DFT results

Crystal  Symmetry  Method  Remark  Magnetic moment [Bohr magnetons per atom]
monoclinic TlGaSe2  C2/c  r²SCAN  -  0.00
YCu₂  No. 74  MS2  -  0.00
V₃Mn₄C₅  No. 164  r²SCAN  -  0.00
AgCuSb₂Te₂S₂  No. 36  vdW-DF3-opt2  -  0.00
Fe2CoPt  P4/mmm  r²SCAN  -  2.12
Pt₂Te₃  No. 164  r2SCAN+rVV10  -  0.00
PO₂  No. 64  r2SCAN+rVV10  -  0.00
Al₂VO₄  No. 12  r2SCAN+U  -  0.00
Mg₃TeO₅  No. 11  r2SCAN+rVV10  -  0.00
Li₅In₂VS₈  No. 111  HSE06  -  0.00
Cs₂CoO₃  No. 63  r²SCAN  -  0.00
Ba₃CaGeN₄  No. 190  r²SCAN  -  0.00
Sn₂VO₆  No. 12  r2SCAN+U+rVV10  the magnetic order is undecided  0.11
CaYTe₂  No. 194  r2SCAN+rVV10  the magnetic order is undecided  0.00
Sc₂Ge  No. 189  r²SCAN  -  0.66
Mg₂NiO₃  No. 164  r2SCAN+U  the magnetic order is undecided  0.33